Simulation summary

(001)-oriented polar orthorhombic Hf<sub>0.5</sub>Zr<sub>0.5</sub>O<sub>2</sub> (space group Pca2_1) between short-circuited (111)-oriented gold electrodes, 8 cation planes thick, ordered alloy, fcc Au strained to fit the film, abrupt single-domain model, polarization counted from cubic fluorite, at the interface that the polarization points away from; r2SCAN+rVV10 (remark: not checked against measurements; an electrode reconstructed; the film reconstructed here); areal density of contacts from the film's Hf to the electrode's Au 3.8 per nm²; shortest length of contacts from the film's Hf to the electrode's Au 3.45 Å; mean length of contacts from the film's Hf to the electrode's Au 3.55 Å